Computed values

Crystal; Space group; Case; Method; Result
Pt2Si; Fm-3m; -; LDA; "density of electronic states g(E) within roughly 0.2 eV on either side of the Fermi level 0.561 states/eV per atom; average Fermi velocity 5.062 10⁵ m/s"
Nb5Pd; Cmmm; -1% biaxial strain in the (010) plane; HSE06; "density of electronic states g(E) within roughly 0.2 eV on either side of the Fermi level 0.639 states/eV per atom; strain energy 3.188 meV/atom; mean biaxial stress (tension positive) -2.771 GPa"
rhombohedral LaCuO3; -; +1.2% uniaxial strain along [11-20]; r2SCAN; "density of electronic states g(E) within roughly 0.2 eV on either side of the Fermi level 0.253 states/eV per atom; strain energy 0.700 meV/atom; σ_uniaxial (tensile > 0) 1.677 GPa"
NbAs; P4/nmm; -; WC; "density of electronic states g(E) within roughly 0.2 eV on either side of the Fermi level 0.436 states/eV per atom; average Fermi velocity 3.876 10⁵ m/s"